Task: estimate the GGA-PBE result for AlScBaB2O7 [No. 146].
Answer: mass per unit volume 2.873 g cm⁻³, mean NN distance 1.590 Å, unit-cell edge length a 5.150 Å, c-axis length 25.88 Å, average distance from Al to its 4 nearest neighbors 1.767 Å and average distance from Sc to its 4 nearest neighbors 1.985 Å

Task: estimate the r2SCAN meta-GGA result for SrCa3Pb12 [Im-3m].
Answer: mass per unit volume 9.238 g cm⁻³, mean NN distance 3.463 Å, unit-cell edge length a 9.894 Å, average distance from Sr to its 12 nearest neighbors 3.539 Å and average distance from Ca to its 12 nearest neighbors 3.485 Å

Q: What does r2SCAN meta-GGA give for In4B2P3As3 [No. 8]?
A: The mass per unit volume is 5.146 g cm⁻³, the mean NN distance is 2.220 Å, the unit-cell edge length a is 13.04 Å, the lattice constant b is 3.860 Å, the c-axis length is 11.39 Å and the lattice parameter β (conventional cell) is 115.9 degrees.

Measurements on SiC (phase not stated) find a density of 3200 kg/m³ (filament).
Task: estimate the GGA-PBEsol result for SiC [No. 4].
Answer: mass per unit volume 3.140 g cm⁻³, mean NN distance 1.735 Å and average distance from C to its 4 nearest neighbors 1.761 Å